At the PBEsol level, the niobium vanadium oxide Nb3VO8 (Pmmm) (-1.6% [100] uniaxial strain) shows a N(E) within ~0.4 eV of EF of 0.478 states/eV per atom, a degree of spin polarisation around EF of 38.60 % and a maximum atom-resolved spin moment of 1.559 Bohr magnetons.